First-principles data

formula  symmetry  case  functional  remark  result
clean Ru(0001)  -  surface Ru atom (bonded to 9 Ru, and to C and Ru of the adsorbate; level with the adsorbate-free surface's top heavy atom) beside intact adsorbed (benzene)(1,3-cyclohexadiene)ruthenium, coverage 0.99 × 10¹⁴ cm⁻²  r2SCAN on r2SCAN+rVV10 geometries  partly dissociated, with a bond stretched by over 18%; at best metastable, as a reacted form is lower  Bader charge of Ru (ground state) 0.04 e; Bader charge of Ru (with the core hole, counting its charge) -0.26 e
surface reaction MoO2Br2(ads) + Al(ads) → MoO2Br(ads) + AlBr(ads) on Mo(111)  -  -  harmonic transition-state theory on rev-vdW-DF2  this method missed its lab check on barriers  log10 of the forward rate constant in s⁻¹ (200 °C, per site at unit coverages) 4.7; log10 of the forward rate constant in s⁻¹ (300 °C, per site at unit coverages) 6.1; log10 of the forward rate constant in s⁻¹ (400 °C, per site at unit coverages) 7.1; log10 of the backward rate constant in s⁻¹ (300 °C, per site at unit coverages) 5.0
O interstitial in amorphous InGaZnO4 (cooling rate 3 K/ps)  -  site with a peroxide configuration at q = 0, O–Ga and O–In bonds of 1.92 and 2.22 Å on one O and 1.94 and 2.14 Å on the other, respectively  DFT-HSE06  a learned potential made the glass; not checked against measurements, and a related check on crystals missed; the RPA puts such levels lower in energy; one site in one model  transition level below conduction band (0/-2) 0.63 eV
the reaction CHCHCH* → C2H2* + CH* on Al-terminated θ-CuAl2(001)  -  -  optB88-vdW//rev-vdW-DF2  the same calculation in rev-vdW-DF2 missed its lab check; a much lower path may exist  activation barrier from the adsorbed reactant 1.61 eV
monoclinic HfO2  No. 14  B in an interstitial position (B(i)), charge 0, spin 1/2, about C1 symmetry, nucleus: B with 2 O at 1.48 to 1.50 Å and 3 Hf at 2.36 to 2.74 Å, part of the defect and with the most spin  PBEsol on HSE06 geometries  this charge is never the stable one  isotropic ¹¹B hyperfine coupling a 82.2 MHz; axial ¹¹B hyperfine coupling b (A∥ = a + 2b) 23.8 MHz; quadrupole coupling eQVzz/h of ¹¹B -2.05 MHz; net spin on the atom (in its Voronoi cell) 0.371 electrons
Si(001)-(2×1) slab with the remaining surface sites passivated by hydrogen  -  band of the Si-Si stretch of SiH3 bonded to Si (mixed with the motion of the slab's own bonds; 2 modes per cell) at the reacting site after the step Si2H6(g) → SiH3* + SiH3* (at the two atoms of one dimer (bare Si and bare Si)), slab model with a cell area of 2.4 nm²  r2SCAN+rVV10  the product may have lower forms  harmonic wavenumber (intensity-weighted mean) 465 cm-1; harmonic wavenumber with D in place of H 462 cm-1
Si3N4  P63/m  β-Si3N4-type structure, in uniaxial strain normal to (0001), lateral lattice held  DFT-r2SCAN  -  true tensile stress (at 36% tensile strain) 60.6 GPa
clean Cu(100)  -  reaction SiMe3(NMe2) → SiMe3* + NMe2* (SiMe3(NMe2) = (dimethylamino)trimethylsilane), 1.01 nm² surface unit cell, gas-phase pressure of 10 Pa  transition-state theory on rev-vdW-DF2//r2SCAN+rVV10  this method missed its lab check on sticking probabilities; a lower path may exist; with estimated vibrations  log10 of the rate constant of the reaction from the adsorbed state in s⁻¹ (250 °C) -3.7
gas-phase reaction Y(iPr-fmd)3 + H2O → Y(OH)(iPr-fmd)2 + HiPr-fmd  -  iPr-fmd: N,N'-diisopropylformamidinato  r2SCAN-D4//ωB97M-V  not checked against measurements; the saddle lies below the separated products; the reactants first form a complex; the barrier from the reactants' complex may be much higher  activation enthalpy at 298 K (one step, from separated reactants) -54.2 kJ/mol
amorphous SiO2 with 4.1 OH per nm²  -  etch step (*O)3SiF + HF(g) → (*O)2SiF2 + *OH (HF breaking the Si-O back bond), at a site where one Si atom starts bonded to F at 1.59, O at 1.60, O at 1.63, O at 1.63 Å, 1.45 nm² cell  HSE06-D3(BJ)//r2SCAN+rVV10  r2SCAN+rVV10 missed its lab check on barriers; one patch of a glass that a learned potential made; one site of one small amorphous model; the reference surface relaxed to a lower form; the surface is metastable, as it has a lower form  activation barrier (from the adsorbed state) 1.29 eV; transition-state energy (relative to the separated reactants) 0.73 eV; reverse barrier 1.73 eV
Sn adatom on free-standing 1H-MoS2 monolayer with a Mo monovacancy  -  -  rev-vdW-DF2 on r2SCAN+rVV10 geometries  not checked against measurements; leaving the opening costs more  barrier to pass through the sheet from its deepest site 1.60 eV
gaseous TaF2(NH2)⁻  -  doublet, anion of: amidodifluorotantalum  ωB97X-D3(BJ)  -  Hirshfeld charge on the Ta atom -0.06 e; Hirshfeld charge on each F atom -0.32 e; Hirshfeld charge on the amido ligand -0.30 e; Hirshfeld spin population on the Ta atom 0.92; Hirshfeld spin population on each F atom 0.01; Hirshfeld spin population on the amido ligand 0.07
gas-phase dissociative ionization e⁻ + In(NMe2)2 → In(NMe2) + NMe2⁺ + 2 e⁻  -  -  r2SCAN-D4//ωB97X-D3(BJ)  not checked against measurements; a ground state's spin is unsure; the ion is taken intact, though it has a lower isomer  thermochemical threshold energy at 0 K 9.27 eV
amorphous In-Ga-Zn-O (In:Ga:Zn = 2:1:3)  -  O atom (bonded to 1 In, 1 Ga and 2 Zn; 2.58 Å from the defect) at interstitial H (charge -1; as H on metal; nearest metals Zn at 1.6 Å, Zn at 1.9 Å, Zn at 2.8 Å, Zn at 3.0 Å and In at 3.1 Å)  HSE06 on r2SCAN geometries  such values missed their lab check; a learned potential made the glass; the structure isn't a minimum in HSE06; usually not the lowest form at this charge  quadrupole coupling C_Q of ¹⁷O 2.52 MHz
interstitial O2 molecule in a-InGaZnO of composition In:Ga:Zn = 5:1:3  -  at a site beside a void where it rests at charge 0 as a triplet O2 molecule, with O bonded to Zn at 2.40 Å, In at 2.62 Å, and O bonded to no metal, Fermi level at the conduction band minimum, against O2 gas  HISS  a learned potential made the glass; not checked against measurements, and a related check on crystals missed; without dispersion; one site in one model  formation energy (charge 0) 1.51 eV; formation energy (charge -1) 0.48 eV; formation energy (charge -2) -0.47 eV
the gas-phase reaction GaH2(NMe2) → GaH + HNMe2  -  -  ωB97M(2)//PBE0-D3(BJ)  not checked against measurements  reaction enthalpy at 298 K 122.3 kJ/mol